Computed values

Formula; Space group; Functional; Interlayer slip barrier per unit area [meV/Å^2]; Sliding barrier ΔE_slide (larger value if there are two inequivalent gaps) [meV/Å^2]
Si3PCl; Pmn21; r2SCAN+rVV10; 0.81; 0.81